DFT results

compound	space group	system	method	remark	result
GaGe2SbTe5	P3m1	-	r2SCAN+rVV10	doubtful: it includes the strain energy of another functional's geometry	E_f -0.10 eV atom⁻¹
ordered NbTi3Si3.5Ge0.5	Pmmm	at a pressure of 2 GPa	PET-MAD-S 1.6 (machine-learned potential)	-	volume per atom 14.7 Å^3/atom
Li3Zn	Fm-3m	-	SCAN	-	volume per atom 16.2 Å^3/atom
Ge2Ni3Pt5Si6	Pm	-	DFT-PBE	-	unit-cell parameter a 8.099 Å; unit cell dimension b 3.574 Å; c 8.124 Å; calculated density 10.38 g/cm3; mean nearest-neighbour (NN) spacing 2.381 Å; angle between the a and c axes of the conventional cell 94.43 degrees